Within optB86b-vdW, a heterostructure of monolayer PtSe2 on polar monolayer CuInP2Se6 (√3×√3 on 1×1 coincidence cells with 30° rotation, polar layer strained, dipole flipped from away from PtSe2 to toward it) (remark: not checked against measurements; sensitive to the choice of valence shells) is found to have an area-normalized energy change of -0.63 meV/Å².